crystal; space group; case; theory; remark; binding energy E_b (isolated defects minus complex) for neutral defects [eV]
monoclinic HfO2; P21/c; In on Hf's site next to Mg on Hf's site; DFT-HSE06; the host may rearrange around In_Hf–Mg_Hf(0); 0.95